Computed values

strontium palladium phosphide (Sr₂PdP₂) (C2/m, no. 12) was studied in r²SCAN, where its unscreened free-electron (Drude) plasma energy equals 2.46 eV, its minimum unscreened ħω_p over polarizations equals 0.75 eV, its energy of the lowest plasmon mode equals 13.98 eV, its αs (opaque sample) equals 62 %, its T_lum (film thickness 10 nm) equals 45 % and its bandwidth of hyperbolic dispersion equals 0.35 eV.
Within r²SCAN, scandium palladium antimonide (ScPd₄Sb) (C2/m, no. 12) is found to have a real part of the relative permittivity at 633 nm of 2.5 and an Im(ε) at 633 nm of 16.
Within r²SCAN, RuRh₂Pd₂ intermetallic (P3̄m1, no. 164) is found to have a principal component of the electric field gradient at the ruthenium site of 1.29 ×10²¹ V/m², a ηQ(Ru) of 0.00, a Ru NQCC (absolute value) of 14.3 MHz, a maximum ruthenium nuclear quadrupole resonance (NQR) frequency of 4.29 MHz, a principal component of the electric field gradient at the rhodium site of 1.57 ×10²¹ V/m² and a ηQ(Rh) of 0.00.
Mg₅Ni intermetallic (Pmma, no. 51) was studied in r²SCAN, where its electron occupation of the 3d subshell per nickel atom equals 9.2 and its occupied Ni 3d band center relative to the Fermi level equals -1.56 eV.
Hf₂Au₆Ga intermetallic (C2/m, no. 12) was studied in r²SCAN, where its electronic DOS at the Fermi energy equals 0.26 per eV per atom.
TiNb₃ intermetallic (Fm3̄m, no. 225) was studied in r²SCAN, where its saturation magnetization equals 0.21 T and its spin polarization of the density of states at the Fermi level equals -2 %.
Within r²SCAN+rVV10, potassium zinc phosphide (KZnP) (P6̄m2, no. 187) is found to have an in-plane (ab) electron effective mass of 0.53 m0 and an electron effective mass along [001] of 0.61 m0.
Within r²SCAN+U, cobalt iron oxide (Co₃FeO₈) (Cc, no. 9) is found to have a saturation magnetization of 0.099 T.
La4CuAl3 (P4/mmm) was studied in r²SCAN, where its average QTAIM atomic volume of La equals 25.2 Å^3, its average QTAIM atomic volume of Cu equals 24.5 Å^3 and its average QTAIM atomic volume of Al equals 29.7 Å^3.
Within r²SCAN+rVV10, Cs2MgCd2Se4 (C2/m) is found to have a me* of 0.24 m0.
Within r²SCAN, Ag2SbAsSe4 (Imma) is found to have a reflectivity (450 nm) of 67 %, a reflectivity (550 nm) of 62 %, a reflectivity (633 nm) of 63 % and a reflectivity (650 nm) of 62 %.
Zr₂Ni₂InBi intermetallic (I4̄2d, no. 122) was studied in r²SCAN, where its average volume per atom equals 19.6 Å³ per atom.
Ti₂ON₂ (P1, no. 1) was studied in r²SCAN, where its formation energy from the elements equals -2.13 eV atom⁻¹.
Within r²SCAN, strontium chromium rhodium oxide (Sr₈CrRh₃O₁₆) (I4̄2m, no. 121) is found to have an ωp of 2.02 eV, a vF,rms of 2.42 ×10⁵ m/s, a ρ0 × λ of 31.5 ×10⁻¹⁶ Ω m², a ħω_p,min of 0.15 eV, a ħω_p (max) of 2.47 eV and a best-axis ρλ of 21.0 ×10⁻¹⁶ Ω m².
Within r²SCAN, Ac2PtN2 (I4/mmm) is found to have an energy above the convex hull of 0.0 meV atom⁻¹, a cohesion energy of 5.74 eV atom⁻¹, a D_calc of 11.44 g/cm3 and a formation energy with SOC of -1.263 eV atom⁻¹.
francium aluminum hydride (Fr₃Al₂H₉) (P6₃/mmc, no. 194) was studied in r²SCAN, where its principal component of the electric field gradient at the aluminum site equals 1.07 ×10²¹ V/m², its ηQ(Al) equals 0.00, its Al NQCC (absolute value) equals 3.80 MHz and its maximum aluminum nuclear quadrupole resonance (NQR) frequency equals 1.14 MHz.